Calculations on interstitial O near the a-HfO2/a-InGaZn4O7 interface (7.1 Å into the amorphous InGaZn4O7 from interface 1, bonded to 1 In + 1 O + 1 Zn at charge 0, bonded to 1 Ga + 1 In + 1 Zn at charge -2) with TASK (remark: one site in one model; a metastable level in HSE06; the glass itself may hold the carrier; the defect moves or rebonds away from this site; not converged with the cell's size; the same calculation in HSE06 missed its lab check) yield a transition level above valence band of amorphous InGaZn4O7 (-1/-2) of 0.33 eV. Calculations on interstitial H near the a-Al2O3/a-InGaZn4O7 interface (1.1 Å into the amorphous Al2O3 from interface 1, bonded to 1 O at charge +1, bonded to 1 Ga + 1 Zn at charge -1) with HISS (remark: one site in one model; one charge is only metastable; its depth differs with its charge; the same calculation in HSE06 missed its lab check) yield a transition level above valence band of amorphous InGaZn4O7 (+1/-1) of 4.20 eV.